Simulation summary

crystal & case & theory & remark & result \\
\hline
NH2 adsorbed on GaN(10-10), with one F on each top Ga and one H on each top N & coverage 1.01 per nm², intact & r2SCAN+rVV10 & - & deformation energy of the surface 0.05 eV; deformation energy of the adsorbate 0.01 eV; interaction energy of the deformed adsorbate and surface -0.68 eV; nonlocal dispersion term of the adsorption energy -0.11 eV; zero-point energy change on adsorption 0.07 eV; highest harmonic wavenumber of the adsorbate 3485 cm-1 \\
HCOOH on the (111) face of fluorinated bixbyite Y2O3 with 3.1 bridging F/nm² & adsorbed as the whole molecule, 0.52 per square nanometre & r2SCAN+rVV10 & at best metastable, as a reacted form is lower in r2SCAN+rVV10 & deformation energy of the surface 0.72 eV; deformation energy of the adsorbate 2.14 eV; interaction energy of the deformed adsorbate and surface -4.26 eV; nonlocal dispersion term of the adsorption energy -0.23 eV; zero-point energy change on adsorption 0.07 eV; highest harmonic wavenumber of the adsorbate 3785 cm-1 \\
SiH3(NMe2) adsorbed on fluorinated monoclinic ZrO2(001), with 7.5 bridging F per nm² & coverage 0.93 per nm², intact & r2SCAN+rVV10 & - & deformation energy of the surface 0.29 eV; deformation energy of the adsorbate 0.35 eV; interaction energy of the deformed adsorbate and surface -1.89 eV; nonlocal dispersion term of the adsorption energy -0.43 eV \\
BF3/aminated m-HfO2(001) (3.8 μ-NH2 and 3.8 μ-OH per nm²) & adsorbed as the whole molecule, 0.95 per square nanometre & r2SCAN+rVV10 & the surface is metastable, as it has a lower form & deformation energy of the surface 0.76 eV; deformation energy of the adsorbate 2.05 eV; interaction energy of the deformed adsorbate and surface -4.52 eV; nonlocal dispersion term of the adsorption energy -0.26 eV; zero-point energy change on adsorption 0.03 eV; highest harmonic wavenumber of the adsorbate 1177 cm-1 \\
OH on a Si(100)-(2×1) slab whose dimer atoms each carry one Br & adsorbed as the whole molecule, 0.85 per square nanometre & r2SCAN+rVV10 & a bond of the surface opens & deformation energy of the surface 2.27 eV; deformation energy of the adsorbate 0.01 eV; interaction energy of the deformed adsorbate and surface -4.86 eV; nonlocal dispersion term of the adsorption energy -0.14 eV; zero-point energy change on adsorption 0.13 eV; highest harmonic wavenumber of the adsorbate 3599 cm-1 \\
SiHMe3 adsorbed on fluorinated wurtzite ZnO(10-10), with 11.9 F per nm² & adsorbed as the whole molecule, 0.75 per square nanometre & r2SCAN+rVV10 & the surface is metastable, as it has a lower form & deformation energy of the surface 0.25 eV; deformation energy of the adsorbate 0.08 eV; interaction energy of the deformed adsorbate and surface -1.05 eV; nonlocal dispersion term of the adsorption energy -0.35 eV \\